DFT results

* trigonal Ag2ReO4 (P3m1): PBEsol formation energy -0.99 eV per atom
* hexagonal ScAuIn (P-62m), non-spin-polarized: r²SCAN formation energy -0.74 eV per atom
* orthorhombic Rb2Au3Tl (Pmma): r²SCAN formation energy -0.33 eV per atom
* tetragonal SrCd2Ge2 (I4/mmm): PBE formation energy -0.31 eV per atom
* tetragonal Ti4CoNi (P4/mmm): r²SCAN formation energy -0.27 eV per atom
* triclinic Sr3N2(CN2)2 (P-1): r²SCANh formation energy -0.84 eV per atom
* monoclinic K4Na2TeO6 (P21/c): r²SCAN formation energy -1.60 eV per atom
* YbF2 (Fm-3m), no spin: r²SCANh formation energy -4.11 eV per atom; vs measured: YbF2 (Fm-3m): formation enthalpy = -1184 kJ/mol (298 K)
* GaGeI5 (P-1): r²SCAN+D4 formation energy -0.41 eV per atom
* trigonal Na2Mn3C9Cl8 (P-3m1): r²SCAN+rVV10 formation energy -1.04 eV per atom
* Pd2PtAu (R-3m): r²SCAN formation energy -0.04 eV per atom
* monoclinic Y2MgPtO6 (P21/c), non-spin-polarized: r²SCAN+rVV10 formation energy -2.84 eV per atom
* perovskite DyGaO3: HSE06 formation energy -2.85 eV per atom
* monoclinic Ra3BaSi2O4 (P21/m), non-spin-polarized: r²SCAN formation energy -2.30 eV per atom
* orthorhombic NaPtPb (Pnma): r²SCAN formation energy -0.35 eV per atom
* orthorhombic LiCrTcO4 (Cmc21): HSE06 formation energy -1.97 eV per atom
* rhombohedral RbBiS2 (R-3m): HSEsol formation energy -0.83 eV per atom
* orthorhombic SmPtGe (Pnma): PBE formation energy -1.09 eV per atom
* rhombohedral CsCuCl3 (R-3): r²SCAN+rVV10 formation energy -1.37 eV per atom
* cubic Laves phase GdNi2: r²SCAN formation energy -0.33 eV per atom
* tetragonal SCl3F (I-42m): r²SCAN+D4 formation energy -0.66 eV per atom
* Na2PtAs (Cmcm): r²SCAN+rVV10 formation energy -0.54 eV per atom
* orthorhombic CaO2H2 (Pnma): PBE formation energy -1.87 eV per atom; vs measured: CaO2H2 (CdI2 type, P-3m1): formation enthalpy = -235.5 kcal/mol, or -2.042 eV/atom (298 K)
* rhombohedral Na3ScF6 (R3): r²SCAN formation energy -3.52 eV per atom